Q: What does PET-OMat-S (machine-learned potential) give for NbNiGe [P6<sub>3</sub>mc]?
A: The elastic constant C44 is 87.95 GPa, the Poisson's ratio (Hill average) is 0.298, the longitudinal speed of sound in a polycrystal is 5.666 km/s, the transverse speed of sound in a polycrystal is 3.039 km/s and the elastic Debye temperature is 412.2 K.

Task: estimate the DFT (r2SCAN) result for W<sub>3</sub>Rh<sub>5</sub> [Amm2].
Answer: lattice constant a 4.390 Å, lattice constant b 5.466 Å, lattice constant c 9.567 Å, density 15.42 g/cm³, mean distance to the nearest neighbour 2.696 Å and shortest distance from W to its first shell of neighbours 2.691 Å